Simulation summary

Task: estimate the RPBE result for Mg_5 cluster adsorbed on bare tetragonal W$_2$N(001) adopting the β-Mo$_2$N structure (lowest total energy among the structures sampled, no cluster-surface reaction) (remark: the same calculation in r2SCAN+rVV10 missed its lab check; a larger cell may hold a lower, longer shape; the surface is metastable, as it has a lower form).
Answer: −E$_{form}$ per atom of the adsorbed cluster, relative to isolated adatoms (positive = stable) 0.31 eV, adatom detachment energy (one atom, final state an isolated adatom) 0.30 eV, energy per metal atom referenced to the bulk phase of the metal -0.40 eV, average energy per atom needed to remove all atoms of the cluster from the surface to vacuum as free atoms 1.74 eV and fragmentation energy into adsorbed clusters of 3 and 2 atoms 0.63 eV

Task: estimate the RPBE result for a 5-atom Bi cluster on W(110), with half a layer of O in threefold hollows (2×1) (lowest form found, unreacted with the surface) (remark: the same calculation in r2SCAN+rVV10 missed its lab check; a cluster changed between flat and heaped in this method; the flat form isn't level).
Answer: −E$_{form}$ per atom of the adsorbed cluster, relative to isolated adatoms (positive = stable) -0.18 eV, average energy per atom needed to remove all atoms of the cluster from the surface to vacuum as free atoms 2.16 eV and fragmentation energy into adsorbed clusters of 3 and 2 atoms -0.67 eV